We ran LDA on tetragonal Ta2Ti2PN3 in I4/mmm (remark: doubtful: the cell and its end members may not have kept one structure) and found that its energy of mixing ΔE_mix (reference states: TaTiN2 and TaTiP2, both in space group P4/mmm) is 284.6 meV per atom. We ran SevenNet-0 (machine-learned potential) on tetragonal Ta2Ti2P3N in I4/mmm (remark: doubtful: the cell and its end members may not have kept one structure) and found that its energy of mixing ΔE_mix (reference states: TaTiN2 and TaTiP2, both in space group P4/mmm) is 130.4 meV per atom.